HSE06 gives extra O atom at an interstitial site near the amorphous Al2O3/amorphous SiO2 interface (depth of 5.5 Å in amorphous SiO2 from interface 1, 2 Si neighbor(s) in charge state +1, 2 Si neighbor(s) in charge state -2) (remark: one site in one model; the defect moves or rebonds away from this site; not converged with the cell's size; this method missed its lab check) a transition level above valence band of amorphous Al2O3 (+1/0) of 0.67 eV, a transition level below conduction band of amorphous Al2O3 (+1/0) of 4.77 eV, a transition level above valence band of amorphous SiO2 (+1/0) of 1.18 eV and a transition level below conduction band of amorphous SiO2 (+1/0) of 6.29 eV.